HSE06+SOC predicts that CaN$_2$Ti (space group Pmmn, No. 59) has an intrinsic Seebeck coefficient at 900 K with DOS scattering of -480 uV/K.

HSE06+SOC gives Cu$_3$PO$_4$ (copper(I) phosphate) (space group P$\bar{4}$3m, No. 215) an intrinsic Seebeck coefficient at 600 K with DOS scattering of -964 uV/K and an intrinsic Seebeck coefficient at 900 K with DOS scattering of -648 uV/K.

r2SCAN+SOC predicts that Ba$_3$Li$_4$Sn$_8$ (space group C2/m, No. 12) (remark: The undoped crystal's own electrons and holes change the coefficient by 10 μV/K or more up to 10²⁰ per cm³ at 300 K, up to 10²¹ at 600 K and up to 10²¹ at 900 K, and the second set's often at heavier doping and lower temperature too. Those values, of which some even have their sign reversed, hang on the overlap, and on giving electrons and holes the same relaxation time. r2SCAN can close a real gap. HSE06 gives these bands no gap) has an intrinsic Seebeck coefficient at 300 K with DOS scattering of -10 uV/K, an intrinsic Seebeck coefficient at 600 K with DOS scattering of -18 uV/K and an intrinsic Seebeck coefficient at 900 K with DOS scattering of -23 uV/K.

HSE06+SOC predicts that pyrite-type MgTe2 (space group Pa-3) has an intrinsic Seebeck coefficient at 900 K with DOS scattering of -56 uV/K.

r2SCAN+SOC predicts that 2H-silver indium oxide (space group P6$_3$/mmc, No. 194) (remark: The undoped crystal's own electrons and holes change the coefficient by 10 μV/K or more up to 10¹⁸ per cm³ at 600 K and up to 10¹⁹ at 900 K, and the second set's often at heavier doping and lower temperature too. Those values, of which some even have their sign reversed, hang on the gap, and on giving electrons and holes the same relaxation time. r2SCAN usually makes a gap too narrow. HSE06 gives these bands a gap of 1.64 eV) has an intrinsic Seebeck coefficient at 600 K with DOS scattering of -562 uV/K and an intrinsic Seebeck coefficient at 900 K with DOS scattering of -368 uV/K.

r2SCAN+SOC gives Au$_2$Ba$_5$O$_8$ (space group I4/mmm, No. 139) an intrinsic Seebeck coefficient at 900 K with DOS scattering of -928 uV/K.

r2SCAN+SOC predicts that In$_2$S$_5$Zn$_2$ (space group R3m, No. 160) (remark: The undoped crystal's own electrons and holes change the coefficient by 10 μV/K or more up to 10¹⁹ per cm³ at 600 K and up to 10¹⁹ at 900 K, and the second set's often at heavier doping and lower temperature too. Those values, of which some even have their sign reversed, hang on the gap, and on giving electrons and holes the same relaxation time. r2SCAN usually makes a gap too narrow. HSE06 gives these bands a gap of 0.85 eV) has an intrinsic Seebeck coefficient at 300 K with DOS scattering of -604 uV/K, an intrinsic Seebeck coefficient at 600 K with DOS scattering of -307 uV/K and an intrinsic Seebeck coefficient at 900 K with DOS scattering of -210 uV/K.

r2SCAN+SOC predicts that 2-MnP4 (space group P-1) (remark: The undoped crystal's own electrons and holes change the coefficient by 10 μV/K or more up to 10¹⁸ per cm³ at 600 K and up to 10²⁰ at 900 K, and the second set's often at heavier doping and lower temperature too. Those values, of which some even have their sign reversed, hang on the gap, and on giving electrons and holes the same relaxation time. r2SCAN usually makes a gap too narrow. HSE06 gives these bands a gap of 1.52 eV) has an intrinsic Seebeck coefficient at 300 K with DOS scattering of -203 uV/K, an intrinsic Seebeck coefficient at 600 K with DOS scattering of -88 uV/K and an intrinsic Seebeck coefficient at 900 K with DOS scattering of -27 uV/K.

r2SCAN+SOC predicts that Ta3SBr7 (space group Cm) (remark: The undoped crystal's own electrons and holes change the coefficient by 10 μV/K or more up to 10¹⁸ per cm³ at 600 K and up to 10¹⁹ at 900 K, and the second set's often at heavier doping and lower temperature too. Those values, of which some even have their sign reversed, hang on the gap, and on giving electrons and holes the same relaxation time. r2SCAN usually makes a gap too narrow. HSE06 gives these bands a gap of 1.58 eV; The holes are so heavy that they may hop rather than move in bands, which the calculation assumes) has an intrinsic Seebeck coefficient at 600 K with DOS scattering of -706 uV/K and an intrinsic Seebeck coefficient at 900 K with DOS scattering of -490 uV/K.

r2SCAN+SOC gives CdCu$_2$SSe$_3$Si (space group Cm, No. 8) (remark: The undoped crystal's own electrons and holes change the coefficient by 10 μV/K or more up to 10¹⁸ per cm³ at 900 K, and the second set's often at heavier doping and lower temperature too. Those values hang on the gap, and on giving electrons and holes the same relaxation time. r2SCAN usually makes a gap too narrow. HSE06 gives these bands a gap of 1.64 eV) an intrinsic Seebeck coefficient at 600 K with DOS scattering of -729 uV/K and an intrinsic Seebeck coefficient at 900 K with DOS scattering of -465 uV/K.

HSE06+SOC gives AuSbSr$_2$ (space group Fm$\bar{3}$m, No. 225) an intrinsic Seebeck coefficient at 600 K with DOS scattering of 171 uV/K and an intrinsic Seebeck coefficient at 900 K with DOS scattering of 192 uV/K.

HSE06+SOC gives As$_4$Ca$_3$Cu$_2$Mg$_2$ (space group P$\bar{3}$m1, No. 164) an intrinsic Seebeck coefficient at 600 K with DOS scattering of 604 uV/K and an intrinsic Seebeck coefficient at 900 K with DOS scattering of 436 uV/K.